Formula; Symmetry; Functional; Result
In₄SnTeS₄; R3m; r2SCAN+rVV10; "calculated density 4.86 g/cm³; energy relative to the most stable decomposition products 55 meV/atom; cohesive energy 3.46 eV atom⁻¹"
Ba3CrO5; I4/mcm; r2SCAN+U+rVV10; net magnetic moment μ 0.00 μ_B/atom